SnS-structured monolayer PbSnSSe with Sn and S uppermost and Pb and Se lowermost (second-lowest form kept from a search in a 2×2 cell, on the polar form's lattice, space group Cmm2) was studied in r2SCAN+rVV10 (remark: not checked against measurements; only roughly relaxed, and may have returned to the polar or another known form), where its ΔE vs. the polar structure equals 3.00 meV per 4-atom cell, its magnitude of the electrostatic potential step across it equals 0.72 V and its height difference h between the uppermost and lowermost atomic planes equals 2.86 Å.